Computed values

[HSE06] V_O + 2F defect close to the GeO2/Ge(001) interface, depth in a-GeO2 = 0.4 Å, relative to interface 1 (remark: one site in one model; not checked against measurements): passivation reaction energy referenced to molecular F2 (E_F at Ge mid-gap, negative = exothermic) = -7.01 eV, passivation reaction energy (negative if exothermic) from 2 HF, releasing H2 (Fermi level at mid-gap of Ge) = -1.20 eV